Crystal  Case  Functional  Remark  O 1s BE shift (initial state only) vs. mean O BE of the defect-free film [eV]  O 1s binding energy shift without final-state effects, relative to the same atom in the absence of the defect [eV]
InGaZnO₄ in the amorphous phase  O atom (bonded to 1 In, 1 Ga and 1 Zn; 3.09 Å from the defect) at an O vacancy (charge 0; the missing O was bonded to 2 In and 2 Ga; nearest metals In at 1.6 Å, Ga at 2.0 Å, Ga at 2.4 Å, In at 2.6 Å and Zn at 2.9 Å)  DFT (r2SCAN)  not checked against measurements; a learned potential made the glass; with the core hole its sign may differ  -0.06  0.10